[r2SCAN] trigonal GdAl₂Si₂ (P3̄m1), (112̄0) surface plane, t_film = 4.2 Å: work function Φ = 3.94 eV
[WC] monoclinic AuIn₆Bi₂ (P2/m), (110) surface plane, t_film = 7.6 Å: work function Φ = 3.95 eV
[mBEEF] hexagonal Sc₂HfB₆ (P6/mmm), (101̄0) surface plane, t_film = 18.8 Å: work function Φ = 3.85 eV
[PBEsol] rhombohedral Sr₂PdZn (R3m), (112̄0) surface plane, t_film = 4.4 Å: work function Φ = 2.70 eV
[HSE06] tetragonal ordered Ba₀.₈Sr₀.₂Au (P4/mmm), (110) surface plane, t_film = 11.0 Å: work function Φ = 2.33 eV
[LDA] monoclinic Ag₈In₃ (C2/m), (100) surface plane, t_film = 9.0 Å: work function Φ = 4.25 eV
[r2SCAN] monoclinic Pd₂NiF₈ (C2/m), (100) surface plane, t_film = 13.4 Å (remark: not the ground state): work function Φ = 6.93 eV
[MS-B86bl] orthorhombic AuAg (Imma), (001) surface plane, t_film = 12.1 Å: work function Φ = 4.44 eV
[r2SCAN] NiWP2 (P63/mmc), (10-10) surface, 8.6 Å film: work function Φ = 5.08 eV
[HSE06] MnAu2Sn6 (Immm), (100) surface, 9.0 Å film: work function Φ = 4.32 eV
[rVV10] monoclinic VSCl (C2/m), nanosheet, layer count 1: work function Φ = 5.51 eV
[HSEsol] tetragonal Cr₃Mn₄ (I4/mmm), (101) surface plane, t_film = 8.2 Å: work function Φ = 4.04 eV
[GAM] BaLaPd₂Ga₂, (112̄0)-oriented slab, slab thickness of about 9 Å: work function Φ = 2.95 eV
[HISS+SOC] orthorhombic HfTa₃Si₂ (Fmm2), (110) surface plane, t_film = 8.8 Å: work function Φ = 3.97 eV
[HSE03] Mn2Zr2CGe2 (I4/mmm), (100) surface, 5.7 Å film: work function Φ = 3.87 eV
[LDA] CrP₂ (chromium diphosphide), (100)-oriented slab, about 7 Å thick, with molybdenum in place of the outermost chromium: work function Φ = 4.74 eV